Relaxed structures from a DFT study of NH2 adsorbed on 4H-SiC(000-1), with one H on each top C atom

They can include metastable forms and reference structures, such as a clean host or a free molecule. Learned potentials proposed many of the starting structures, and made any amorphous part.

A slab (C48H26NSi48, net moment 1 μB), relaxed in r2SCAN+rVV10 with the first 36 atoms held:
123
Lattice="10.6518 0 0 -5.3259 9.2248 0 0 0 28" pbc="T T F"
H 0 0 5
H 5.326 0 5
H 2.663 1.537 5
H 7.989 1.537 5
H 0 3.075 5
H 5.326 3.075 5
H -2.663 4.612 5
H 2.663 4.612 5
H 0 6.15 5
H 5.326 6.15 5
H -2.663 7.687 5
H 2.663 7.687 5
Si 0 0 6.491
Si 5.326 0 6.491
Si 2.663 1.537 6.491
Si 7.989 1.537 6.491
Si 0 3.075 6.491
Si 5.326 3.075 6.491
Si -2.663 4.612 6.491
Si 2.663 4.612 6.491
Si 0 6.15 6.491
Si 5.326 6.15 6.491
Si -2.663 7.687 6.491
Si 2.663 7.687 6.491
C 3.551 0 7.114
C 8.877 0 7.114
C 0.888 1.537 7.114
C 6.213 1.537 7.114
C -1.775 3.075 7.114
C 3.551 3.075 7.114
C 0.888 4.612 7.114
C 6.213 4.612 7.114
C -1.775 6.15 7.114
C 3.551 6.15 7.114
C -4.438 7.687 7.114
C 0.888 7.687 7.114
Si 3.551 0 9.005
Si 8.877 0 9.005
Si 0.888 1.537 9.005
Si 6.214 1.537 9.005
Si -1.775 3.075 9.005
Si 3.551 3.075 9.005
Si 0.888 4.612 9.005
Si 6.214 4.612 9.005
Si -1.775 6.15 9.005
Si 3.551 6.15 9.005
Si -4.438 7.687 9.005
Si 0.888 7.687 9.005
C 0 0 9.639
C 5.326 0 9.639
C 2.663 1.537 9.639
C 7.989 1.537 9.639
C 0 3.075 9.64
C 5.326 3.075 9.639
C -2.663 4.612 9.64
C 2.663 4.612 9.639
C 0 6.149 9.639
C 5.326 6.15 9.64
C -2.663 7.687 9.639
C 2.663 7.687 9.639
Si 0 0 11.523
Si 5.326 0 11.523
Si 2.663 1.537 11.523
Si 7.989 1.537 11.523
Si 0 3.075 11.523
Si 5.326 3.075 11.523
Si -2.663 4.612 11.523
Si 2.663 4.612 11.522
Si 0 6.15 11.523
Si 5.326 6.15 11.523
Si -2.663 7.687 11.522
Si 2.663 7.688 11.522
C 1.775 0 12.153
C 7.101 0 12.153
C -0.888 1.537 12.153
C 4.439 1.537 12.153
C 1.776 3.075 12.153
C 7.101 3.074 12.152
C -0.888 4.612 12.154
C 4.439 4.612 12.153
C -3.55 6.15 12.154
C 1.776 6.15 12.15
C -0.888 7.688 12.152
C 4.438 7.687 12.153
Si 1.775 0.001 14.043
Si -0.888 1.536 14.044
Si 4.439 1.536 14.045
Si 1.777 3.075 14.044
Si 7.1 3.073 14.042
Si -0.886 4.613 14.046
Si 4.438 4.612 14.045
Si -3.552 6.15 14.045
Si 1.777 6.15 14.041
Si -0.886 7.688 14.043
Si 4.438 7.687 14.045
Si 1.775 9.223 14.045
C 0.001 0 14.641
C 5.326 0 14.641
C 2.663 1.537 14.641
C 7.989 1.537 14.64
C 0 3.074 14.641
C 5.326 3.075 14.641
C 2.663 4.613 14.64
C 7.988 4.611 14.64
C 5.326 6.15 14.642
C 0.002 6.151 14.632
C -2.662 7.688 14.64
C 2.663 7.687 14.64
H 0 0 15.742
H 2.663 1.536 15.742
H 7.987 1.535 15.742
H 0.006 3.067 15.743
H 5.327 3.074 15.742
H 2.66 4.617 15.742
H 7.98 4.601 15.741
H 5.323 6.15 15.743
H 0.024 6.172 15.739
H -2.663 7.701 15.742
H 2.657 7.683 15.742
H 0.001 9.217 15.742
H -1.662 6.125 17.441
H -0.685 4.869 17.631
N -0.702 5.892 17.721

A slab (C48H26NSi48, net moment 1 μB), relaxed in r2SCAN+rVV10 with the first 36 atoms held:
123
Lattice="10.6518 0 0 -5.3259 9.2248 0 0 0 28" pbc="T T F"
H 0 0 5
H 5.326 0 5
H 2.663 1.537 5
H 7.989 1.537 5
H 0 3.075 5
H 5.326 3.075 5
H -2.663 4.612 5
H 2.663 4.612 5
H 0 6.15 5
H 5.326 6.15 5
H -2.663 7.687 5
H 2.663 7.687 5
Si 0 0 6.491
Si 5.326 0 6.491
Si 2.663 1.537 6.491
Si 7.989 1.537 6.491
Si 0 3.075 6.491
Si 5.326 3.075 6.491
Si -2.663 4.612 6.491
Si 2.663 4.612 6.491
Si 0 6.15 6.491
Si 5.326 6.15 6.491
Si -2.663 7.687 6.491
Si 2.663 7.687 6.491
C 3.551 0 7.114
C 8.877 0 7.114
C 0.888 1.537 7.114
C 6.213 1.537 7.114
C -1.775 3.075 7.114
C 3.551 3.075 7.114
C 0.888 4.612 7.114
C 6.213 4.612 7.114
C -1.775 6.15 7.114
C 3.551 6.15 7.114
C -4.438 7.687 7.114
C 0.888 7.687 7.114
Si 3.551 0 9.005
Si 8.877 -0.001 9.005
Si 0.888 1.536 9.005
Si 6.214 1.537 9.005
Si -1.776 3.075 9.006
Si 3.55 3.075 9.005
Si 0.888 4.612 9.005
Si 6.214 4.612 9.006
Si -1.775 6.149 9.006
Si 3.55 6.15 9.005
Si -4.438 7.687 9.005
Si 0.888 7.688 9.005
C 0 0 9.64
C 5.326 0 9.64
C 2.663 1.537 9.64
C 7.989 1.536 9.638
C 0.001 3.074 9.638
C 5.325 3.075 9.638
C -2.663 4.612 9.642
C 2.663 4.612 9.64
C 5.325 6.15 9.638
C 0.001 6.15 9.638
C -2.662 7.688 9.638
C 2.663 7.687 9.64
Si 0 0 11.524
Si 5.326 0 11.524
Si 2.663 1.537 11.524
Si 7.99 1.533 11.521
Si 0.003 3.072 11.521
Si 5.322 3.073 11.521
Si -2.663 4.612 11.53
Si 2.663 4.612 11.524
Si 0.003 6.152 11.521
Si 5.322 6.151 11.521
Si -2.662 7.691 11.521
Si 2.663 7.687 11.524
C 7.098 3.068 12.142
C -0.879 4.612 12.144
C -3.555 6.157 12.144
C 1.775 0.001 12.154
C -0.888 1.538 12.154
C 4.437 1.536 12.154
C 1.777 3.074 12.154
C 4.439 4.612 12.154
C 1.777 6.15 12.154
C -0.888 7.687 12.154
C 4.437 7.688 12.154
C 1.775 9.223 12.154
Si 1.775 0.002 14.046
Si 7.101 -0.001 14.046
Si 4.438 1.536 14.046
Si 9.761 1.537 14.047
Si 1.778 3.074 14.045
Si 7.092 3.058 14.045
Si -0.872 4.612 14.047
Si 4.44 4.61 14.047
Si -3.558 6.163 14.047
Si 1.778 6.15 14.046
Si -0.888 7.687 14.046
Si 4.436 7.689 14.046
C -2.663 4.612 14.478
C 0 0 14.641
C 5.326 -0.001 14.641
C 2.663 1.537 14.642
C 7.989 1.534 14.645
C 0.003 3.072 14.645
C 5.323 3.073 14.645
C 2.664 4.612 14.641
C 0.003 6.152 14.645
C 5.323 6.151 14.645
C -2.662 7.691 14.645
C 2.663 7.687 14.642
H 5.329 0.004 15.742
H 10.65 0 15.742
H 2.665 1.538 15.743
H 7.973 1.543 15.745
H 0.007 3.071 15.746
H 5.339 3.067 15.745
H 2.664 4.611 15.742
H 0.005 6.153 15.746
H 5.32 6.152 15.746
H -2.662 7.694 15.746
H 2.662 7.69 15.743
H 7.821 4.122 16.681
N 7.705 3.737 17.619
H -2.013 3.538 17.96
H 7.349 4.491 18.195

A slab (C48H26NSi48, net moment 1 μB), relaxed in r2SCAN+rVV10 with the first 36 atoms held:
123
Lattice="10.6518 0 0 -5.3259 9.2248 0 0 0 28" pbc="T T F"
H 0 0 5
H 5.326 0 5
H 2.663 1.537 5
H 7.989 1.537 5
H 0 3.075 5
H 5.326 3.075 5
H -2.663 4.612 5
H 2.663 4.612 5
H 0 6.15 5
H 5.326 6.15 5
H -2.663 7.687 5
H 2.663 7.687 5
Si 0 0 6.491
Si 5.326 0 6.491
Si 2.663 1.537 6.491
Si 7.989 1.537 6.491
Si 0 3.075 6.491
Si 5.326 3.075 6.491
Si -2.663 4.612 6.491
Si 2.663 4.612 6.491
Si 0 6.15 6.491
Si 5.326 6.15 6.491
Si -2.663 7.687 6.491
Si 2.663 7.687 6.491
C 3.551 0 7.114
C 8.877 0 7.114
C 0.888 1.537 7.114
C 6.213 1.537 7.114
C -1.775 3.075 7.114
C 3.551 3.075 7.114
C 0.888 4.612 7.114
C 6.213 4.612 7.114
C -1.775 6.15 7.114
C 3.551 6.15 7.114
C -4.438 7.687 7.114
C 0.888 7.687 7.114
Si 3.551 0 9.005
Si 8.877 0 9.005
Si 0.888 1.537 9.005
Si 6.214 1.537 9.005
Si -1.775 3.075 9.005
Si 3.551 3.075 9.005
Si 0.888 4.612 9.005
Si 6.214 4.612 9.005
Si -1.775 6.15 9.005
Si 3.551 6.15 9.005
Si -4.438 7.687 9.005
Si 0.888 7.687 9.005
C 0 0 9.639
C 5.326 0 9.639
C 2.663 1.537 9.639
C 7.989 1.537 9.639
C 0 3.075 9.639
C 5.326 3.075 9.639
C -2.663 4.612 9.64
C 2.663 4.612 9.639
C 0 6.149 9.639
C 5.326 6.15 9.64
C -2.663 7.687 9.639
C 2.663 7.687 9.64
Si 0 0 11.522
Si 5.326 0 11.522
Si 2.663 1.538 11.523
Si 7.989 1.537 11.523
Si 0 3.075 11.523
Si 5.326 3.074 11.523
Si -2.663 4.612 11.523
Si 2.663 4.612 11.523
Si 0 6.149 11.522
Si 5.326 6.149 11.523
Si -2.663 7.687 11.523
Si 2.663 7.687 11.523
C 1.775 0 12.152
C 7.101 0 12.153
C -0.888 1.537 12.152
C 4.438 1.537 12.153
C 1.775 3.075 12.153
C 7.101 3.075 12.153
C -0.887 4.612 12.153
C 4.438 4.612 12.152
C -3.551 6.149 12.154
C 1.776 6.149 12.153
C -0.887 7.687 12.15
C 4.439 7.687 12.154
Si 1.777 0.001 14.043
Si 7.1 0 14.045
Si -0.888 1.538 14.043
Si 4.438 1.536 14.045
Si 1.776 3.074 14.045
Si 7.101 3.074 14.044
Si -0.886 4.613 14.044
Si 4.437 4.61 14.042
Si 1.775 6.149 14.045
Si -3.549 6.151 14.046
Si -0.885 7.688 14.042
Si 4.437 7.688 14.045
C 0.001 0 14.64
C 5.326 -0.001 14.64
C 2.663 1.537 14.641
C 7.989 1.537 14.641
C 0 3.075 14.641
C 5.326 3.075 14.64
C -2.663 4.612 14.641
C 2.663 4.612 14.641
C 5.325 6.148 14.64
C 0 6.15 14.64
C -2.661 7.688 14.632
C 2.663 7.687 14.642
H 0 0.015 15.742
H 2.664 1.53 15.742
H 7.989 1.537 15.742
H 0.001 3.074 15.742
H 5.324 3.073 15.742
H -2.658 4.605 15.743
H 2.664 4.611 15.742
H 5.317 6.138 15.741
H -0.002 6.155 15.742
H -2.639 7.711 15.739
H 2.659 7.687 15.743
H -0.006 9.221 15.742
H -4.326 7.676 17.438
H -3.345 6.424 17.639
N -3.366 7.448 17.722
